Calculated properties

A Ga atom (bonded to 4 O; 3.10 Å from the defect) at an O vacancy holding one H (charge -1; as H on metal; the missing O was bonded to 2 In and 1 Ga; nearest metals Ga at 1.7 Å, In at 1.8 Å, In at 2.2 Å, Ga at 3.1 Å and Ga at 3.4 Å) in amorphous In-Ga-Zn oxide (In:Ga:Zn = 3:2:1) was studied in r2SCAN (remark: not checked against measurements; a learned potential made the glass; it may ionize in a larger cell; metals trap two of the electrons, and in HSE06 such forms are almost never as stable as charge +1; without the cell's charged background, about 0.2 eV higher per unit of positive charge; with the core hole its sign may differ), where its initial-state Ga 1s binding-energy shift (relative to its element's mean in the defect-free film) equals 0.07 eV and its initial-state Ga 1s binding-energy shift (relative to the same atom without the defect) equals 0.05 eV.
H_i in the interfacial region of SiO2 on Si(110) (1.3 Å deep into amorphous SiO2 (interface 1), Q = +1 bonded to 2 Si, Q = -1 bonded to 1 Si, Fermi level at the Si valence band maximum, with respect to H2 molecules) was studied in r2SCAN (remark: one site in one model; its rebonding leaves an atom further out short of a bond; not checked against measurements), where its formation energy (charge 0) equals 1.32 eV and its formation energy (charge -1) equals 1.73 eV.
Ti(CH3NCH2)(N(CH3)2) adsorbed on Al-terminated Al3Ti(110) precovered with 8.6 C per nm² (1.4 nm² of surface per periodic cell) was studied in RPBE//rev-vdW-DF2 (remark: the same calculation in rev-vdW-DF2 missed its lab check on clean surfaces; the surface itself rearranges; the layer rearranges into a higher form than its reference, and a lower one may exist; the program warned about an electronic state; the layer has a lower arrangement that the search missed; may include a further rebuilding of the surface), where its change in adsorption energy from the clean surface (positive if weaker) equals -1.04 eV.
Nb diffusion via vacancies in TiSi2 (space group Cmcm, orthorhombic) (on the Ti site, paired with a V_Ti, axes a < c < b) was studied in PBEsol on r²SCAN geometries (remark: not checked against measurements; an upper bound; activation energies built on it missed their lab check), where its migration barrier (along [100]) equals 5.69 eV, its upper bound on the migration barrier (within the (010) plane) equals 5.69 eV, its upper bound on the migration barrier (in all three dimensions) equals 7.55 eV and its top of the highest hop in which the guest moves (above the lowest guest-vacancy pair) equals 4.49 eV.
Within PBEsol on HSE06 geometries, the C-Li pair (C_O–Li_i) in beta-Ga2O3 (charge 0, spin 1/2, on the O site with 4 Ga at a mean 2.01 Å, about C1 symmetry, nucleus: Ga with 5 O at 1.95 to 2.17 Å and 1 C at 2.05 Å, 2.05 Å from the atom with the most spin) (remark: this charge is never the stable one) is found to have a quadrupole coupling eQVzz/h of ⁶⁹Ga of -33.5 MHz and a net spin on the atom (in its Voronoi cell) of 0.020 electrons.
Within PBEsol on HSE06 geometries, the Mg-vacancy pair (MgHf–VO) in ferroelectric orthorhombic HfO2 (charge +1, spin 1/2, on the O site with 3 Hf at a mean 2.10 Å, about C1 symmetry, nucleus: O with 3 Hf at 2.09 to 2.12 Å, 2.62 Å from the atom with the most spin) (remark: this charge is never the stable one; the electron may be partly the host's own) is found to have an isotropic ¹⁷O hyperfine coupling a of -3.72 MHz, an axial ¹⁷O hyperfine coupling b (A∥ = a + 2b) of -8.03 MHz, a quadrupole coupling eQVzz/h of ¹⁷O of 1.08 MHz and a net spin on the atom (in its Voronoi cell) of 0.049 electrons.
Within harmonic transition-state theory on r²SCAN+rVV10//rev-vdW-DF2, the reaction Al(CH3CH(CH2)CH3)Cl* → Al(CH3CH(CH2)CH3)* + Cl* on Al/Cu-terminated θ-CuAl2(101) (remark: the same calculation in rev-vdW-DF2 missed its lab check on barriers) is found to have a log10 of the forward rate constant in s⁻¹ (200 °C) of 10.3, a log10 of the forward rate constant in s⁻¹ (300 °C) of 10.8, a log10 of the forward rate constant in s⁻¹ (400 °C) of 11.1 and a log10 of the backward rate constant in s⁻¹ (300 °C, per site at unit coverages) of 9.3.
An O atom (of a hydroxyl; neighbours Zn at 1.91 Å (which has 4 O), In at 2.18 Å (6 O); H at 0.973 Å; 0.97 Å from the defect) at interstitial H (charge +1; as a hydroxyl; nearest metals Zn at 2.4 Å, Ga at 2.6 Å, In at 2.7 Å, Ga at 2.9 Å and Ga at 3.3 Å) in non-crystalline In–Ga–Zn oxide with [In]:[Ga]:[Zn] = 1:4:1 was studied in LAK on r²SCAN geometries (remark: such values missed their lab check; a learned potential made the glass), where its quadrupole coupling C_Q of ¹⁷O equals -6.42 MHz and its field-gradient asymmetry η equals 0.66.